Calculated properties

| crystal | symmetry | case | theory | result |
|---|---|---|---|---|
| hexagonal boron nitride | - | -2.4% uniaxial strain along [1-100] | non-SCC DFTB+LJ (tight binding) | mean electron effective mass 0.56 m_e |
| Ti2NbN3 | Pmmm | - | DFT-PBEsol | density of states within about 0.4 eV of the Fermi level 0.424 states/eV per atom |
| ScAl3O6 | R3 | - | MACE-MPA-0 (machine-learned potential) | volume 9.4 Å³/atom |
| SnGeS4 | - | 2D slab | DFT-PBEsol | lattice constant a 3.518 Å; lattice constant b 6.113 Å; mean distance to the nearest neighbour 2.447 Å; height between the outermost atoms 2.901 Å |
| triiron aluminide (Fe3Al) | Fm-3m | on the lattice of Fe3Ga | DFT-r2SCAN | lowest optical phonon at the zone centre (negative if imaginary) 178.1 cm⁻¹ |
| Ta5V3N8 | Fmm2 | +1.12% shear strain between [001] and [100] | MACE-MPA-0 (machine-learned potential) | energy relative to the unstrained cell 0.322 meV/atom; shear stress 0.904 GPa |
| copper aluminum ditelluride (CuAlTe2) | P3m1 | -2% biaxial strain in the (0001) plane | AM05 | volume 26.5 Å³/atom |
| InGa3Al2Sb6 | P3m1 | - | DFT-PBE | formation energy -0.14 eV/atom |